Calculated properties

Crystal; Symmetry; System; Theory; Remark; Result
beta-silicon nitride; -; Ge_Si, isotropic average, with 1e20 neutral defects per cm³; r2SCAN + T-matrix and Boltzmann transport; "this method missed its lab check; this method makes the pure crystal's conductivity far too high"; "lattice thermal conductivity at room temperature with a boundary scattering length of 20 nm 19.1 W m-1 K-1; lattice thermal conductivity at room temperature with a boundary scattering length of 100 nm 38.2 W m-1 K-1; lattice thermal conductivity at room temperature with a boundary scattering length of 1000 nm 69.0 W m-1 K-1"
Mo(N(CH3)2)4 adsorbed on Mo(111); -; -; detailed balance with unit sticking on r2SCAN+rVV10//rev-vdW-DF2; the same calculation in rev-vdW-DF2 missed its lab check on binding energies; "desorption rate constant at 200 °C, log10(k/s⁻¹) -20.4; desorption rate constant at 300 °C, log10(k/s⁻¹) -13.2; desorption rate constant at 400 °C, log10(k/s⁻¹) -8.1"
CaCu5-type Cu5La; -; -; hybrid DFT (HSE06); not checked against measurements; "specific Sharvin conductance, (0001) plane 0.929 ×10¹⁵ S/m²; specific Sharvin conductance, (10-10) plane 0.573 ×10¹⁵ S/m²; specific Sharvin conductance, (11-20) plane 0.581 ×10¹⁵ S/m²; specific Sharvin conductance, (10-11) plane 0.848 ×10¹⁵ S/m²; ballistic conductance per area, mean over all planes 0.740 ×10¹⁵ S/m²"
amorphous SiO2 with an amorphous HfO2 overlayer; -; "Hf atom (bonded to 6 O at 1.95 to 2.59 Å; 4.6 Å from the defect's centre; 1.7 Å into the amorphous HfO2 from the interface) at interstitial H (charge +1; 1.7 Å into the amorphous SiO2 from the interface) in a stack"; HSE06 ΔSCF; "atoms' shifts narrowly missed their lab check; one small model of the interface; the frozen core made Hf's shifts 21% too large in test molecules"; ΔBE (Hf 4f, same atom, with defect minus without) 0.32 eV
C-type yttria; -; C_Y, at the 24d position, 6 × O at ⟨d⟩ = 2.28 Å; r2SCAN with HSE06 band edges; this method missed its lab check; highest stable charge state 1 e
a-InGaZnO (In:Ga:Zn = 1:2:1); -; "In atom (neighbours O at 2.08, 2.08, 2.09, 2.16 and 2.27 Å; nearest metal Zn at 2.96 Å; 4.05 Å from the defect) at interstitial H (charge 0; as H on metal; nearest metals Zn at 1.8 Å, Ga at 2.5 Å, Ga at 2.9 Å, Ga at 3.0 Å and Ga at 3.1 Å)"; HSE06 on r2SCAN geometries; "a learned potential made the glass; this form is never the stable one in HSE06"; "s-channel spin population in the atom's projector augmented-wave sphere -0.001 electrons; p contribution to the atom's net spin in its projector augmented-wave (PAW) sphere 0.000 electrons; local d spin magnetization in the PAW sphere 0.000 electrons"
cubic RuSi (ruthenium monosilicide); Pm-3m, cubic; free-standing wire, 0.56 nm across and running along [111],, 10 atoms per unit cell, composition Ru5Si5; DFT (r2SCAN); "not checked against measurements; magnetic here, unlike the bulk, perhaps spuriously"; "excess energy with respect to bulk at 0 K 1.313 eV atom⁻¹; effective surface energy γ_eff at 0 K (excess energy per nominal area) 2.37 J/m²"
gas-phase ligand exchange Ru(C2H5)Cp(CO)2 + AlCl3 → Ru(C2H5)Cl(CO)2 + AlCpCl2; -; -; transition-state theory with Eckart tunneling on PBE0-D3(BJ)//ωB97X-D3(BJ); "not checked against measurements; in ωB97M-V at 300 °C it's limited by the products' separation, so only an upper bound"; "log10 k_HPL at 100 °C (k in cm³/molecule/s) -27.5; log10 k_HPL at 200 °C (k in cm³/molecule/s) -23.3; log10 k_HPL at 300 °C (k in cm³/molecule/s) -20.6; log10 k_HPL at 400 °C (k in cm³/molecule/s) -19.0"
the reaction CH3CCHC* → CH2CCHC* + H* on Ru(10-11); -; -; rev-vdW-DF2; this method missed its lab check; activation energy (Ea) relative to the adsorbed reactant state 0.42 eV
In-Zn-O in the amorphous phase (In:Zn at. ratio 1:2); -; "O atom (neighbours Zn at 2.00 Å (which has 4 O), Zn at 2.00 Å (4 O), Zn at 2.05 Å (4 O), In at 2.13 Å (3 O); 4.17 Å from the defect) at an O vacancy holding one H (charge 0; as H on metal; the missing O was bonded to 3 Zn; nearest metals Zn at 1.6 Å, Zn at 1.7 Å, Zn at 2.8 Å, Zn at 3.1 Å and In at 3.2 Å)"; DFT (r2SCAN); "not checked against measurements; a learned potential made the glass; this form is never the stable one in HSE06"; "A_iso(¹⁷O) -34.8 MHz; smallest-magnitude principal component of the oxygen-17 hyperfine interaction -21.7 MHz; principal ¹⁷O HFCC (middle in magnitude) -21.9 MHz; principal value of A(¹⁷O) with the largest magnitude -60.8 MHz"
the intermediate in the aqueous cleavage of the B-O bond of B(OH)2-OB(OH)2 (a cluster model of B2O3) by HF2⁻; -; "3 further explicit waters, etchant at 1 mol/L, associative path; at this point: adduct"; ωB97M-V/SMD//B3LYP-D4; -; "WBI of the B–O bond to the leaving group 0.73; charge of the central B in Knizia's intrinsic atomic orbital scheme 0.95 e; charge of the departing O atom in the intrinsic atomic orbital basis -0.78 e; Wiberg bond order of the new B–F bond 0.63"
diamond-cubic Ge; Fd-3m; Se on Ge's site, net spin 0 μB at charge +2 and 1 μB at charge +1; hybrid DFT (HSE06); such energies were too low in their lab check; "Eem^vert (e⁻ capture, initial q = +2) 0.47 eV; vertical electron photoionization energy of the defect in charge state +1 0.52 eV; Eem for hole capture at q = +1 (vertical, if radiative) 0.28 eV; vertical photoionization energy for hole emission from charge state +2 0.33 eV"
amorphous InGaZnO4 (cooled at 3 K/ps); -; "Ga atom (bonded to 4 O; 3.52 Å from the defect) at an O vacancy holding two H (charge +2; as one H on metal and a hydroxyl; the missing O was bonded to 2 In and 1 Zn; nearest metals In at 2.1 Å, Zn at 2.1 Å, In at 2.2 Å, Ga at 2.9 Å and Zn at 3.4 Å)"; DFT (r2SCAN); "such values missed their lab check; a learned potential made the glass"; "C_Q(⁷¹Ga) 19.1 MHz; asymmetry ηQ of the quadrupole coupling tensor 0.23"
Fe(CO)5 on hydroxylated α-Al2O3(0001) with 15.3 bridging OH per nm²; -; associative (non-dissociative) adsorption at 0.73 nm⁻²; r2SCAN+rVV10; not checked against measurements; adsorbate binding energy Eb (more negative = stronger binding) -0.62 eV
gas-phase reaction TeH(OSiMe3) → Te + SiMe3(OH); -; -; transition-state theory on CCSD(T)//PBE0-D3(BJ); "not checked against measurements; the products need a change of spin"; "base-10 logarithm of the high-pressure limiting rate constant (in s⁻¹) at 200 °C -5.4; base-10 logarithm of the high-pressure limiting rate constant (in s⁻¹) at 300 °C -2.2; base-10 logarithm of the high-pressure limiting rate constant (in s⁻¹) at 400 °C 0.1"
the aqueous equilibrium [TaO(OH)3(H2O)2] + HSO4⁻ + H⁺ ⇌ [Ta(SO4)(OH)3(H2O)2] + H2O; -; ligand, in any protonation state: sulfate; r2SCAN-D4/SMD//B3LYP-D4 with no outer waters and a literature proton hydration energy; not checked against measurements, and ωB97M-V/SMD's mean absolute error on binding constants is 8.1 log units; log K at 25 °C 7.8